{"formula": "the reaction AlH2(Cp)* → AlH(Cp)* + H* on Al-terminated NiAl(100)", "xc": "rev-vdW-DF2", "remark": "this method missed its lab check", "energy of the transition state relative to the gas-phase reactant [eV]": -2.77}